DFT results

Formula, Symmetry, System, Functional, Remark, Result
Rb2MnBr4, Fmmm, +1% uniaxial strain along [001], DFT (r2SCAN), doubtful, mean electron mass 4.38 electron masses
NbWS2Se2, Pm, +0.8% biaxial strain in the (001) plane, r2SCAN+D3(BJ), -, volume 20.2 Å³ per atom
SrTiIrAl, "F4̄3m, #216", -, hybrid DFT (HSE06), -, density 8.203 g/cm³; mean distance to the nearest neighbour 2.857 Å; lattice constant a 6.598 Å; mean distance from the Sr site to its 8 nearest neighbours 2.857 Å
Co₆NiTa₂V₂, "P3m1, #156", -3% biaxial strain in the (0001) plane, rMS-RPBEl, -, computed band gap 0.00 eV
W₂Co₂NiRh, "C2, #5", +1.6% biaxial strain in the (001) plane, PET-OMAD-S (machine-learned potential), -, "energy relative to the unstrained cell 9.880 meV/atom; mean in-plane stress, positive in tension 7.668 GPa"
CTe₂, "R3̄c, #167", -, rVV10, -, volume 33.4 Å³ per atom
C10F8, P21/c, -, rVV10, doubtful, hole mass (harmonic mean over directions) 6.538 m_e
Na₂AgTl₃S₆, "C2/m, #12", +1.5% biaxial strain in the (001) plane, hybrid DFT (HSE06), -, "computed smallest direct gap 1.047 eV; energy relative to the unstrained cell 3.137 meV/atom; mean in-plane stress, positive in tension 1.520 GPa"